{"compound": "ZrTi3O8", "space_group": "C222", "system": "+3.6% [100]/[010] shear strain", "method": "GFN1-xTB (tight binding)", "remark": "doubtful: the cells may differ in a second way, such as a distortion that only some of them made, so their differences needn't come from the stated change", "electron effective mass [m_e]": 1.62}
{"compound": "NbSiC2", "space_group": "R3m", "method": "PBE", "density of states N(E) averaged over approximately EF ± 0.2 eV [states/eV per atom]": 0.471, "average Fermi velocity [10⁵ m/s]": 3.290}